According to DFT (PBEsol), TaNb2V2Mo intermetallic in Cmmm has a Debye temperature from elastic wave velocities of 316.2 K. At the r2SCAN meta-GGA level, MgHg4SeTe4 in Imm2 shows a V/N of 33.9 Å^3/atom.